Calculated properties

Crystal	Symmetry	System	experimental value	Functional	Remark	Result
Au3Ni	P4/mmm	Cu replacing Au (CuAu) (next to 12 Au), 1 out of 24	-	r2SCAN	-	density of states within about 0.4 eV of the Fermi energy 0.853 states/eV per atom
VMo3S2Se6	Pm	-	-	rev-vdW-DF2	-	density of states within about 0.4 eV of the Fermi energy 0.322 states/eV per atom
SnHgCu2Se3S	Cm	-	-	MACE-MPA-0 (machine-learned potential)	-	transverse wave speed cT in a polycrystalline solid 1.718 km/s; Debye temperature (elastic) 197.7 K
marshite (CuI)	-	(110) surface, d_slab = 6.3 Å	bulk CuI (F-43m): band gap = 3.0 eV (approximate)	PBEsol	-	calculated minimum direct band gap 1.417 eV
In6Al7	R-3m	-	-	r2SCAN	-	density of states within about 0.4 eV of the Fermi energy 0.379 states/eV per atom
Y3Cu4Si2	C2/m	-	-	r²SCAN+D3(BJ)-ATM+SOC	-	density of states within about 0.4 eV of the Fermi energy 0.431 states/eV per atom
ordered Sn0.5Si0.25Ge0.25O2	C2	-	-	PBEsol	-	bulk elastic modulus 8 GPa
InCuPdHf	F-43m	Mn replacing Pd (MnPd), 1 out of 8	-	HSE06	doubtful	energy of substitution 2.3 eV
Sc4CN	C2/m	-	-	HSE06	-	density of states within about 0.4 eV of the Fermi energy 0.415 states/eV per atom
AgPt2	-	(11-20) surface slab, around 12 Å thick, {110} surface in the parent cubic setting	-	HSE06	-	density of states within about 0.2 eV of the Fermi energy 0.708 states/eV per atom
Ga2Sc6N	Fm-3m	-	-	OFR2	-	density of states within about 0.4 eV of the Fermi energy 0.880 states/eV per atom
L12 Rh3Ti	-	-	-	r2SCAN	-	density of states within about 0.4 eV of the Fermi energy 0.839 states/eV per atom
In3Ga3STe5	Cm	sheet, 1 layer	-	HSE06+D3(BJ)	-	electron band mass 0.29 mₑ
LaBa3Te4	Cmmm	K replacing Ba (KBa) (site 1 of 2), 1 out of 12	-	HSE06	-	density of states within about 0.4 eV of the Fermi energy 0.265 states/eV per atom
NbOCl2Br	C2	neutral vacant Nb site (VNb), supercell of 30 atoms	-	r²SCAN+D3(BJ)	-	net spin magnetic moment per cell 1 μB; largest on-site spin moment 0.446 μB
H-type La2Si2O7	-	In replacing La (InLa) (site 1 of 4), 1 out of 8	-	HSE06	-	a-axis lattice constant 6.767 angstrom; lattice parameter b 6.892 angstrom; lattice parameter c 12.55 angstrom; mean distance between the dopant and its 9 nearest neighbours 2.608 angstrom; volume change per atom -0.903 %
In2Ga2SnO8	C2/m	neutral O vacancy (next to 3 Ga and 1 In), 39-atom cell	-	HSE06	doubtful: the cell isn't fully relaxed	calculated max. energy gap near EF 1.834 eV; calculated E_LUMO − E_HOMO 1.834 eV
ZnGeAs2	P-4m2	-	-	N12	-	density of states within about 0.4 eV of the Fermi energy 0.083 states/eV per atom
ordered In1.5Ga0.5NAs(010) surface	Cm	d_slab = 3.8 Å	-	r2SCAN	-	specific surface energy 0.5 J m⁻²
Cu2CdSiS2Se2	Fmm2	-	-	MACE-MPA-0 (machine-learned potential)	-	lowest optical-branch frequency at the BZ center (negative for an imaginary mode) 47.33 cm⁻¹
Fe3Ru3V2	R3m	Ti replacing vanadium (Ti_V) (14-fold site), 1 out of 8	-	r2SCAN	doubtful	density of states within about 0.4 eV of the Fermi energy 0.522 states/eV per atom; spin polarization P close to the Fermi level 0.20 %; net spin magnetic moment per cell 38.51 μB; largest on-site spin moment 3.200 μB
Sn2Al3RhLa3	P-62m	-	-	rev-vdW-DF2	-	density of states within about 0.2 eV of the Fermi energy 0.373 states/eV per atom
Mo2ZrSe4Te2	-	neutral vacant Mo site (VMo) (next to 5 Se and 1 Te) in a sheet, supercell of 27 atoms	-	LDA	doubtful	work function φ 5.1 eV
Al3Pt2	P-3m1	Na replacing Al (NaAl) (6-fold site), 1 out of 18	-	r2SCAN	-	density of states within about 0.4 eV of the Fermi energy 0.200 states/eV per atom